Computed values

Cu$_2$GaAlSe$_4$ [No. 82] by HSEsol => calculated E$_{gap}$ 1.68 eV; vs lab value: CuAl0.5Ga0.5Se2 (alloy): band gap 2.21 eV (single crystal, 10 K, from A exciton series, wavelength-modulated reflectivity)
InGa2N3 [P3m1] by HSE06@PBE => calculated E$_{gap}$ 1.51 eV
GaP by DFT (PBEsol) => ΔE$_f$ -0.41 eV atom⁻¹; vs lab value: formation enthalpy -102.5 kJ/mol (zincblende, 300 K)
K6CoO4 [P63mc] by PBE+U => volume 19.3 Å³ per atom